Computed values

monoclinic ZrO₂, magnesium–carbon complex (Mg_Zr–C_O), charge -1, spin 1/2, on the O site with 3 Zr at a mean 2.09 Å, about C1 symmetry, nucleus: Zr with 6 O at 2.05 to 2.29 Å and 1 C at 2.61 Å, 2.61 Å from the atom with the most spin by HSE06 hybrid DFT (remark: this charge is never the stable one) => net spin within the atom's Voronoi cell 0.095 electrons, site-projected net spin of s character (PAW sphere) 0.014 electrons, spin-up minus spin-down p occupation in the atom's PAW sphere 0.005 electrons, d contribution to the site's PAW-sphere spin magnetisation 0.051 electrons, atomic f spin population ρ_f (PAW sphere) 0.001 electrons
4H-SiC, interstitial nitrogen atom, 4H phase, in the -1 charge state by DFT (PBEsol) (remark: from a small supercell, whose images affect the defect strongly) => distance between N and its 3rd closest Si neighbor 1.99 angstrom, k_stretch(N–Si) for the 3rd nearest Si 1.0 eV/Å², distance between N and its 2nd closest neighboring C atom 2.35 angstrom, N–C stretching force constant for the 2nd nearest C atom 7.0 eV/Å², 4th shortest N–Si interatomic distance 2.45 angstrom, spring constant along the line from nitrogen to the 4th closest silicon atom 2.0 eV/Å²
Ta₃N₅ (amorphous), one Ar atom by PBE0-D3(BJ) on r2SCAN+rVV10 geometries (remark: not checked against measurements; a learned potential made the glass; in some cells counted from a lower form of the glass) => median over 5 cells of the minimum solution energy (relative to the free gas, negative if bound) 1.30 eV
α-quartz SiO₂ (No. 154), zirconium–nitrogen complex (Zr_Si–N_O), charge +1, atom: N with 1 O at 1.47 Å, 1 Si at 1.72 Å and 1 Zr at 2.06 Å, part of the defect by PBEsol ΔSCF on r2SCAN geometries (remark: such values missed their lab check) => N 1s XPS chemical shift vs. N on the O site (q = -1) 5.17 eV
a shorted capacitor of wurtzite Al0.67Sc0.33N (0001) between Ti-ended TiN(111) electrodes, 8 cation planes thick, ordered alloy with zigzag chains of the rarer cation, rock-salt TiN strained to fit the film, abrupt single-domain model, polarized from bottom to top, with one added N atom in the layer of cation plane 2 from the bottom, one per 55 Å², neutral cell by RPBE on r2SCAN+rVV10 geometries (remark: not checked against measurements; the electrode is strained by up to 5.6%) => nitrogen insertion energy referenced to N₂ at 0 K, uncorrected 2.34 eV
Ru₂Al₃ (No. 139), vacancy-mediated migration of titanium, replacing aluminum, with an aluminum-site vacancy as its partner by r2SCAN meta-GGA => Bader charge on Ti at the saddle point 1.34 e, m_Ti at the TS 0 μB, transition-state relaxation volume -3.3 Å³, closest Ti-Ru contact in the saddle-point configuration 2.49 angstrom, closest Ti-Al contact in the saddle-point configuration 2.66 angstrom
complex of one oxygen vacancy and 2 hydrogen atoms near the m-HfO₂(001)/a-SiO₂ interface, 2.5 Å from interface 1, on the monoclinic HfO₂ side by r2SCAN meta-GGA (remark: one site in one model; not checked against measurements) => E_bind(2 H) referenced to free atoms, positive for binding, q = +2 for both initial and final states 5.85 eV, E_bind(2 H) referenced to free atoms, positive for binding, q = +1 for both initial and final states 5.02 eV, E_bind(2 H) referenced to free atoms, positive for binding, q = 0 for both initial and final states 5.73 eV, E_bind(2 H) referenced to free atoms, positive for binding, q = -1 for both initial and final states 5.54 eV, E_bind(2 H) referenced to free atoms, positive for binding, q = -2 for both initial and final states 5.84 eV, binding energy (positive if bound) relative to 2 free H atoms (Fermi level at mid-gap of monoclinic HfO2) 5.85 eV
C substituting for O, with H added, near the a-SiO₂/a-InGaZnO₄ interface, at a depth of 1.7 Å in amorphous InGaZnO₄ from interface 1 by HSE06 hybrid DFT (remark: one site in one model; shallow levels aren't counted; the passivant doesn't stay bonded at the defect; a nearby site is lower; a lower state of another sort isn't counted; includes a wider rearrangement of the stack; its depth differs with its charge) => q for E_VBM ≤ E_F ≤ E_CBM in a-InGaZnO₄ 7 e
the gas-phase oxidative addition Ir(hfac)(CO)2 + SiH4 → IrH(SiH3)(hfac)(CO)2, hfac: hexafluoroacetylacetonate by transition-state theory with Eckart tunneling on r2SCAN-D4//ωB97X-D3(BJ) (remark: the same calculation in ωB97M-V missed its lab check on rates; may be far slower at low pressure) => base-10 logarithm of the limiting high-pressure rate constant k_∞ in cm³ molecule⁻¹ s⁻¹ at 100 °C -20.0, base-10 logarithm of the limiting high-pressure rate constant k_∞ in cm³ molecule⁻¹ s⁻¹ at 200 °C -18.6, base-10 logarithm of the limiting high-pressure rate constant k_∞ in cm³ molecule⁻¹ s⁻¹ at 300 °C -17.6, base-10 logarithm of the limiting high-pressure rate constant k_∞ in cm³ molecule⁻¹ s⁻¹ at 400 °C -16.9
free-standing (111) slab of polar orthorhombic (Pca21) ZrO₂ with 6 cation layers, P ∥ c, 1×2 supercell of area 92 Å², 2 OH⁻/H⁺ adsorbate pairs on the +/− polar faces, 2 Y on Zr sites plus 1 V_O, dopants in the first cation layer at the − face by r2SCAN+rVV10 (remark: not checked against measurements; includes a lasting rearrangement of the host) => energy to dissolve bixbyite Y₂O₃ in the host and precipitate monoclinic ZrO₂ -0.617 eV per Y
a-SiOC (9 at.% C, H-free, Si₄₂C₁₀O₆₄ supercell), reaction Si-C + H2S → Si-SH + H-C of one molecule with one Si-C bond, for the bond with the lowest-lying transition state identified by PBE0-D3(BJ) on r2SCAN+rVV10 geometries (remark: barely checked against measurements; the glass is a bond-switching model; probably about 0.2 eV too low, to judge by coupled cluster on molecules) => energy barrier relative to the most stable pre-reaction complex at the bond 1.98 eV
InAl₇N₈ (No. 8), niobium at the aluminum position, ordered alloy, Wyckoff position 4b, coordinated by 4 N at an average distance of 1.90 Å by HSE06 hybrid DFT => PL FWHM (300 K, hole capture, initial charge +1) 0.63 eV